Computed values

According to PBEsol, Al3InN4 in Cm (-0.75% uniaxial strain along [010]) has an electron effective mass of 0.24 electron masses.
At the LDA level, TiO2(B) in #12 shows an electron effective mass of 1.88 electron masses. Experimentally, TiO2 (anatase, I41/amd) has an electron mass of 1 m_e (approximate).
According to r2SCAN, Ba2SrHf3O9 in #38 (constrained to the Ba2SrTi3O9 lattice) has an electron effective mass of 0.45 electron masses.
According to PBEsol, PbBi2ZrO6 in R32 has an electron effective mass of 3.02 electron masses.